At the HISS level, Al_Ga with added F near the a-HfO2/a-InGaZnO4 interface (at a depth of 1.0 Å in amorphous InGaZnO4 from interface 1) (remark: one site in one model; not checked against measurements) shows a binding energy E_b referenced to an isolated F atom, positive for a bound state, for the Fermi level at the conduction band minimum of amorphous InGaZnO4 of 3.38 eV. According to HSE06, a P vacancy with added F near the interface of Al2O3 on In-terminated InP(001) (2.0 Å into the InP from interface 1, the upper cation-terminated (001) face of InP against Al2O3) (remark: one site in one model; not checked against measurements) has a binding energy with respect to atomic F (positive = exothermic binding), q = +2 → +2 of 5.52 eV. According to HSE06, C_O with added F near the a-Al2O3/a-InGaZnO4 interface (at a depth of 1.2 Å in amorphous InGaZnO4 from interface 1) (remark: one site in one model; includes a wider rearrangement of the stack; not checked against measurements) has a binding energy with respect to atomic F (positive = exothermic binding), q = +4 → +4 of 1.99 eV.